[r²SCAN] Zr2Fe3Co intermetallic (#166), (01-15) surface plane: E_surf = 2.4 J m-2
[r²SCAN] Fe12CN2(10-11) surface (#149): E_surf = 2.0 J m-2
[r²SCAN+rVV10] CaH3IO6(01-15) surface (#146): E_surf = 0.7 J m-2
[r²SCAN] NiSeS (Imma), (013) surface, no spin: E_surf = 0.5 J m-2
[GGA-PBEsol] Cu6Ga2Al (P-62m), (11-21) surface: E_surf = 1.2 J m-2
[GGA-PBEsol] ZrIrPt2 intermetallic (#123), (212) surface plane: E_surf = 2.6 J m-2
[r²SCAN+rVV10] barium bismuth selenide Ba4BiSe3 (#221), (110) surface plane: E_surf = 0.5 J m-2
[r²SCAN] SrBeSi (P63/mmc), (10-13) surface: E_surf = 1.1 J m-2
[r²SCAN] Mn2Fe7Si3 (P3m1), (11-20) surface: E_surf = 2.1 J m-2
[r²SCAN+U+rVV10] LiCuO2 (P21/c), (111) surface: E_surf = 1.1 J m-2
[r²SCAN] magnesium niobium oxide Mg4Nb2O9 (#165), (10-11) surface plane: E_surf = 1.3 J m-2
[r²SCAN] Sr7Nb2O12 (R32), (11-20) surface: E_surf = 0.9 J m-2
[r²SCAN] potassium zinc phosphide KZn4P3 (#63), (041) surface plane: E_surf = 0.4 J m-2
[r²SCAN] Zr4W3Mo3Re2 intermetallic (#12), (101) surface plane: E_surf = 3.0 J m-2
[r²SCAN] (NH4)3KSn4F12(100) surface (#1): E_surf = 0.2 J m-2
[r²SCAN] Zr4Ni2In5 intermetallic (#10), (10-1) surface plane, ISPIN = 1: E_surf = 1.1 J m-2
[r²SCAN] MgHfGe3O9(20-1) surface (#2): E_surf = 1.3 J m-2
[r²SCAN+rVV10] PtCu2Zn intermetallic (#123), (212) surface plane: E_surf = 2.0 J m-2
[r²SCAN] WAlCN(10-12) surface (#186) (remark: may be polar): E_surf = 3.0 J m-2
[r²SCAN] CsNbTeO6(011) surface (#74): E_surf = 1.1 J m-2
[r²SCAN] strontium nickel oxide Sr2NiO4 (#62), (010) surface plane (remark: perhaps lowered by a distortion): E_surf = 0.7 J m-2
[r²SCAN] Ni2PtGa3 intermetallic (#65), (001) surface plane, ISPIN = 1: E_surf = 1.4 J m-2
[r²SCAN] iron monosilicide (FeSi) (#221), (110) surface plane, ISPIN = 1: E_surf = 1.9 J m-2
[r²SCAN] tantalum zinc phosphide TaZn2P3 (#36), (100) surface plane: E_surf = 0.4 J m-2